DFT results

r2SCAN+rVV10 predicts that the reaction Hf(NMe2)4 → C8H23HfN4* + H* (by C-H scission; Hf(NMe2)4 = tetrakis(dimethylamido)hafnium) at a full inhibitor layer of 1,3-dimethylimidazol-2-ylidene (bound by IMe → C5H7N2* + ½ H2; 3.8 per nm²), less one molecule per cell, on bare Ru(0001) surface (lateral cell area: 1.57 nm²) (remark: not checked against measurements) has an apparent activation energy relative to the separated reactants of 0.22 eV, an activation energy from the adsorbed state of 1.30 eV, a ΔETS, inhibited minus uninhibited surface, each at its best site of 3.79 eV and a ΔEr for forming the adsorbed products from the non-interacting reactants of -0.83 eV. r2SCAN+rVV10 predicts that the reaction Hf* + PMe3(g) → Hf(PMe3)* at a top Hf atom (originally bonded to already come out onto the surface, 6.3 Å from its site, and has 6 F) on F-terminated m-HfO2(-111) (18.3 F nm⁻²) (1.31 nm² cell of a rebuilt version of the surface) (remark: not checked against measurements; a state may be metastable; the surface has many rebuilt forms, and lower ones may exist; the surface is metastable, as it has a lower form) has a reaction energy ΔE for taking up the ligand of -1.79 eV. hybrid DFT (HSE06) gives the V_Al defect in theta-Al2O3 (charge -1, spin 1, on the Al site with 4 O at a mean 1.77 Å, about C2h symmetry, nucleus: Al with 4 O at 1.73 to 1.80 Å, 3.2 Å from the atom with the most spin, mean of 2 alike) a ∫(ρ↑ − ρ↓) dV over the atom's Voronoi cell of -0.001 electrons. RPA+rSE@PBEsol//r2SCAN+rVV10 predicts that TiCl4 on 4H-SiC(0001) terminated by one OH group per surface Si atom (molecular adsorption, coverage 1.02 nm⁻²) (remark: not checked against measurements; an idealized termination) has an energy of adsorption, negative when adsorption is favorable of -0.37 eV. DFT (r2SCAN) predicts that an O atom (bonded to 3 Ga; 2.58 Å from the defect) at interstitial H (charge -1; as H on metal; nearest metals Ga at 1.6 Å, Ga at 2.1 Å, Ga at 2.8 Å, Ga at 2.8 Å and Ga at 3.5 Å) in amorphous Ga2O3 (remark: not checked against measurements; a learned potential made the glass; usually not the lowest form at this charge; without the cell's charged background, about 0.2 eV higher per unit of positive charge; with the core hole its sign may differ) has an O 1s XPS binding energy shift (initial-state approximation) referenced to the mean of all O sites in the defect-free film of -0.23 eV and a ΔEB(O 1s, initial state) with respect to the same site in the defect-free cell of -0.24 eV. r2SCAN-D4//ωB97X-D3(BJ) gives the gas-phase ion-pair formation e⁻ + GeCl3(NEtMe) → GeCl2(NEtMe)⁺ + Cl⁻ + e⁻ (remark: not checked against measurements) a thermodynamic energy threshold E_thr at 0 K of 7.46 eV. r2SCAN+rVV10 gives the removal of one surface atom as ZnF2(g) on wurtzite ZnO(10-10) (initially clean) at a coverage of 3.0 HF/nm² (lateral cell area of 1.34 nm²) (remark: not checked against measurements; an upper bound) a minimum removal energy over the sites sampled, any ligands coming from the surface of 3.72 eV. RPBE//rev-vdW-DF2 predicts that the reaction CHC* → C2* + H* on Rh(111) (remark: not checked against measurements) has a ΔE_rxn (species adsorbed separately) of 0.59 eV. DFT (r2SCAN) predicts that an O atom (bonded to 2 In and 1 Ga; 3.19 Å from the defect) at an O vacancy holding one H (charge -1; as H on metal; the missing O was bonded to 1 In, 1 Ga and 1 Zn; nearest metals Zn at 1.5 Å, Ga at 1.6 Å, In at 2.4 Å, Ga at 3.1 Å and Zn at 3.3 Å) in amorphous In-Ga-Zn oxide (In:Ga:Zn = 1:3:2) (remark: such values missed their lab check; a learned potential made the glass; the structure isn't a minimum in HSE06; metals trap two of the electrons, and in HSE06 such forms are almost never as stable as charge +1) has an electric quadrupole coupling constant C_Q of the O-17 nucleus of 5.02 MHz and an electric-field-gradient (EFG) asymmetry η of 0.57. scalar-relativistic MP2 gives a pair of neutral In and Re atoms in vacuum (lowest-energy state found, with respect to the isolated atoms) (remark: not checked against measurements; lacks spin-orbit coupling, which matters here) an interaction energy ΔE_int at 1.1 Å of 182.2 eV, an interaction energy ΔE_int at 1.2 Å of 119.3 eV, an interaction energy ΔE_int at 1.3 Å of 78.71 eV, an interaction energy ΔE_int at 1.4 Å of 52.37 eV, an interaction energy ΔE_int at 1.5 Å of 35.40 eV and an interaction energy ΔE_int at 1.6 Å of 23.31 eV. DFT (PBEsol) gives the F_i defect in diamond-cubic Ge (at the measured lattice, charge +1, C2 symmetry) a mean bond length d_F–Ge from the defect F to its 2 nearest Ge atoms (64-atom host supercell, 1×1×1 k-mesh) of 1.927 Å. r2SCAN-D4//ωB97X-D3(BJ) gives dissociative electron capture by gaseous MoSF3 to give MoF3 + S⁻ (remark: not checked against measurements) a thermodynamic energy threshold E_thr at 0 K of 2.08 eV. r2SCAN ΔSCF on r2SCAN+rVV10 geometries predicts that a C atom (bonded to H, O and 2 C) of intact adsorbed iPrOH on clean (110)-oriented RuAl surface (coverage 1.00 × 10¹⁴ cm⁻²) (remark: not checked against measurements) has a core-level C 1s binding-energy shift (relative to C bonded to H, O and 2 C in gaseous iPrOH, after adding the adsorbate-free surface's work function) of -0.70 eV, an initial-state part of the C 1s shift (relative to C bonded to H, O and 2 C in gaseous iPrOH, after adding the adsorbate-free surface's work function) of 1.47 eV and a final-state (screening) part of the C 1s shift (relative to C bonded to H, O and 2 C in gaseous iPrOH, after adding the adsorbate-free surface's work function) of -2.17 eV. DFT (r2SCAN) predicts that the metal atom (of those within 4 Å) whose 1s level changes most at interstitial H (charge +1) in amorphous In-Ga oxide (In:Ga = 1:5) (remark: such values missed their lab check; a learned potential made the glass; some sites include a lasting rearrangement of the glass) has an absolute ⁷¹Ga C_Q (mean of 7 sites where that metal is Ga) of 19.7 MHz, a smallest magnitude of the ⁷¹Ga quadrupole coupling constant C_Q over 7 sites where the metal is Ga of 14.8 MHz, a maximum magnitude of C_Q(⁷¹Ga) over 7 such Ga sites of 24.7 MHz, a 1σ variability of the ⁷¹Ga QCC magnitude (C_Q) among 7 Ga sites of 3.6 MHz, a size of the quadrupole coupling C_Q of ⁷¹Ga (mean over the 4 sites where it's bonded to 4 O) of 19.7 MHz and a size of the quadrupole coupling C_Q of ⁷¹Ga (mean over the 3 sites where it's bonded to 5 O) of 19.6 MHz. RPBE//rev-vdW-DF2 predicts that the reaction 1/2 [NiCl2]2(g) + 3 SiH4(g) → NiSi2(s) + SiCl2(g) + 6 H2(g) (remark: this method missed its lab check, putting depositions too far uphill) has a reaction energy (electronic) of -1.67 eV, a free energy of reaction, ΔGr, at 200 °C and a partial pressure of 1 bar for each gas of -3.56 eV, a free energy of reaction, ΔGr, at 300 °C and a partial pressure of 1 bar for each gas of -3.91 eV and a free energy of reaction, ΔGr, at 400 °C and a partial pressure of 1 bar for each gas of -4.27 eV. r2SCAN+rVV10 gives H2S adsorbed on the clean La2O3(0001) surface of the hexagonal phase (molecular adsorption, coverage 0.83 nm⁻²) (remark: not checked against measurements; at best metastable, as a reacted form is lower in r2SCAN+rVV10) an energy of adsorption, negative when adsorption is favorable of -0.45 eV. B2GP-PLYP-D3(BJ)//ωB97X-D3(BJ) gives the gas-phase dissociative electron attachment e⁻ + MoCl5(NHtBu) → MoCl5 + NHtBu⁻ (remark: not checked against measurements; the neutral has a lower form) a thermodynamic energy threshold E_thr at 0 K of 1.19 eV. DFT (r2SCAN) predicts that La–Ti co-doped polar o-phase Hf0.5Zr0.5O2 (Pca2_1) with La on 12.5% and Ti on 6.25% of cation sites, compensated by vacancies on 3.12% of O sites (σ = 0, Hf13Zr13La4Ti2O62 SQS (one configuration), homogeneous P reversal through Pbcm, O anions traversing the metal planes) (remark: not checked against measurements; includes an atom's hop to another site) has a ΔEsw (switching barrier) of 188.3 meV per formula unit, an energy difference between the reversed and initial states at fixed dopant positions of 17.2 meV per formula unit and a spontaneous polarization Ps (half the switched charge along c) of 75.4 μC/cm². DFT (LDA) gives rs-AlN with 2.08 cation% B (stress-free, Al47BN48 SQS supercell, one configuration) (remark: the same calculation in r2SCAN+rVV10 missed its lab check) an energy relative to the wurtzite-type (B4) structure of 223.9 meV per formula unit. transition-state theory on RPBE//r2SCAN+rVV10 gives the reaction Br* + H* → HBr(g) (recombinative desorption) at two bonded surface atoms (Ge-Br and Ge-H) on otherwise H-terminated Si(110) (1.25 nm² slab cell) (remark: r2SCAN+rVV10 missed its lab check on barriers; the products lie above the transition state) a log10 of the rate constant in s⁻¹ at 400 °C of 0.7, a log10 of the rate constant in s⁻¹ at 600 °C of 3.6, a log10 of the rate constant in s⁻¹ at 800 °C of 5.4 and a log10 of the rate constant in s⁻¹ at 1000 °C of 6.7. LC-ωPBE-D3(BJ)/SMD//B3LYP-D4 with no outer waters predicts that the reaction of [Zn(H2O)6]²⁺ with C2H3N3 in water to give [Zn(C2H3N3)(H2O)5]²⁺ and H2O (ligand, in any protonation state: 1,2,4-triazole) (remark: the same calculation in ωB97M-V/SMD missed its lab check; the method's mean absolute error on like measurements is 8.8 log units) has a binding constant expressed as log10 K at 25 °C of 2.4. HSE06-D3(BJ)//r2SCAN+rVV10 gives the reaction Al* + 3 F* + CH4(g) → AlF2(CH3)(g) + HF(g) at the added Al atom (originally bonded to 5 F) on α-AlF3(01-12) with an added AlF3 monomer (lateral cell area of 1.92 nm²) (remark: r2SCAN+rVV10 missed its lab check on which materials etch) a ΔE_rxn per atom removed (overall reaction) of 4.82 eV. DFT (r2SCAN) predicts that La,Gd-codoped m-HfO2 (P21/c), 3.12% La and 3.12% Gd per cation site, compensating V_O on 1.56% of O sites (stress-free, Hf30LaGdO63 SQS supercell, one configuration) has a mean static relative permittivity at constant strain of 18.2, a smallest eigenvalue of the static εr tensor at zero strain change of 15.4, a middle eigenvalue of the static dielectric tensor at fixed strain of 19.1 and a maximum principal value of the clamped static dielectric tensor (constant strain) of 20.2. PBEsol + Landauer transport gives the D022 Al3Nb(112) / 7.3 F atoms per nm² / D022 Al3Nb(112) junction (listed from the bottom up, close-packed rows parallel, the two leads aligned) (remark: the same calculation in r2SCAN missed its lab check on sharp joins of pure metals; an idealized interface; sensitive to the cell, as the crystal has few channels; a lower structure may exist) an area-specific resistance of 13.0 fΩ m², an average probability of electron reflection of 58.5 % and a Landauer conductance per unit area of 0.04489 ×10¹⁵ S/m².